Calculated properties

| Crystal | Symmetry | System | Theory | Remark | Result |
|---|---|---|---|---|---|
| Ge3Sb2Se2Te4 | Cm | neutral Se-on-Ge antisite (site 2 of 3), 33-atom cell | rVV10 | - | electronic DOS in a window of about ±0.4 eV centered on the Fermi energy 0.330 states/eV per atom |
| tetragonal Au<sub>2</sub>Ag | I4<sub>1</sub>/amd, tetragonal | Ag<sub>i</sub><sup>0</sup> center, 24 atoms per supercell | optB88-vdW | - | electronic DOS in a window of about ±0.4 eV centered on the Fermi energy 0.281 states/eV per atom |
| hexagonal Ni<sub>6</sub>InSb | P-6m2, hexagonal | In<sub>Ni</sub><sup>0</sup> center (site 2 of 2), 24 atoms per supercell | r2SCAN | - | electronic DOS in a window of about ±0.4 eV centered on the Fermi energy 0.700 states/eV per atom |
| trigonal Ti<sub>4</sub>Cr<sub>2</sub>C<sub>3</sub>N<sub>3</sub> | P3m1, trigonal | - | PBEsol | - | electronic DOS in a window of about ±0.4 eV centered on the Fermi energy 0.416 states/eV per atom; electron spin polarization in an energy window around E<sub>F</sub> 24.96 %; highest spin moment of any atom 2.034 Bohr magnetons |
| tetragonal HfTaAg | P4/nmm, tetragonal | Zr<sub>Ta</sub> center, 1 out of 8 | r2SCAN | - | electronic DOS in a window of about ±0.4 eV centered on the Fermi energy 0.797 states/eV per atom |
| tetragonal Hf<sub>3</sub>Si | I4/mmm, tetragonal | V<sub>Hf</sub><sup>0</sup> center (site 2 of 2), 36 atoms per supercell | PBEsol | - | electronic DOS in a window of about ±0.4 eV centered on the Fermi energy 0.854 states/eV per atom |
| monoclinic In<sub>3</sub>Al<sub>2</sub>N<sub>3</sub>As<sub>2</sub> | Cm, monoclinic | V<sub>In</sub><sup>0</sup> center (site 1 of 3), 30 atoms per supercell | r2SCAN | - | electronic DOS in a window of about ±0.4 eV centered on the Fermi energy 0.226 states/eV per atom |
| tetragonal Nb<sub>4</sub>WCr<sub>3</sub>N<sub>4</sub> | P4mm, tetragonal | - | rev-vdW-DF2 | - | electronic DOS in a window of about ±0.4 eV centered on the Fermi energy 0.367 states/eV per atom |
| cubic YPd<sub>7</sub> | Fm-3m, cubic | H<sub>i</sub><sup>0</sup> center, 32 atoms per supercell | optPBE-vdW | doubtful | electronic DOS in a window of about ±0.4 eV centered on the Fermi energy 1.023 states/eV per atom |
| triclinic Ca<sub>3</sub>RhZn<sub>3</sub> | P-1, triclinic | V<sub>Ca</sub><sup>0</sup> center (7-fold site), 28 atoms per supercell | r2SCAN | - | electronic DOS in a window of about ±0.4 eV centered on the Fermi energy 0.508 states/eV per atom |
| hexagonal Sc<sub>3</sub>Ru<sub>3</sub>Ge<sub>2</sub>Si | P-62m, hexagonal | - | LDA | - | electronic DOS in a window of about ±0.4 eV centered on the Fermi energy 0.339 states/eV per atom |
| monoclinic Mg<sub>3</sub>Ir<sub>2</sub>Cu | C2/m, monoclinic | - | r2SCAN | - | electronic DOS in a window of about ±0.4 eV centered on the Fermi energy 0.268 states/eV per atom |